Simulation summary

At the PBEsol level, rocksalt ScS (P = 2 GPa) shows a mean free path l$_e$ of conduction electrons at 300 K of 3.521 nm.

According to PET-MAD-S 1.6+D3(BJ) (machine-learned potential), RbN$_3$ (P4/mmm) has an elastic stiffness constant C$_{44}$ of 2.02 GPa and a VRH Poisson's ratio of 0.361.

According to PET-OMat-S (machine-learned potential), TaRhCo$_2$ (P4/mmm) has a heat of formation of -0.34 eV atom⁻¹.

According to PBE, AlBN$_2$ (P-4m2) (+2% equibiaxial strain in (110)) has a calculated E$_g$ (direct) of 3.065 eV.

At the PBEsol level, NiBiSe (P213) shows a V/N of 19.4 A^3/atom.

At the PET-MAD-S 1.6 (machine-learned potential) level, CsCl-type IrAl (P = 4 GPa) shows a V/N of 13.2 A^3/atom.

At the r2SCAN level, HfWC (P3m1) shows a heat of formation of -0.49 eV atom⁻¹.

At the PBEsol on HSE06 bands + spin-orbit coupling level, rock-salt MgSe (Fm-3m) (at 3 GPa) shows a mean mobility of electrons over crystal directions at 300 K of 169.4 cm2/V·s and a hole mobility μ$_h$ at 300 K (averaged over directions) of 30.19 cm2/V·s.